DFT results

tetragonal MnIrZn in #107 by DFT (r2SCAN) -> cell volume per atom 13.8 Å^3/atom
tetragonal CaThN₂ in #141 by hybrid DFT (HSE06) -> calculated direct band gap 1.91 eV
monoclinic YNbN₂I₂ in #11 by r2SCAN+D4 -> cell volume per atom 25.2 Å^3/atom
orthorhombic Cs₃SbS₃ in #36 by r2SCAN+rVV10 -> cell volume per atom 39.5 Å^3/atom
trigonal Bi₂HgO₆ in #162 by hybrid DFT (HSE06) -> magnetic moment 0.00 μB per atom
CsAuSc2S4 in P-3m1 by DFT (r2SCAN) -> calculated E_g 1.68 eV
tetragonal KLaF₄ in #123 by PBEsol, Reuss's bound at 300 K -> PBEsol Reuss bulk modulus K_R at room temperature 49 GPa
La2YMn3P3O3 in Pmmn, gap: own, wavelength: 589, thickness: 500 by DFT (r2SCAN) -> calculated optical absorption edge minus bandgap 0.34 eV, calculated Kane energy at the minimum direct band gap 0.32 eV, index of refraction at 589 nm 3.42, 589 nm birefringence 0.938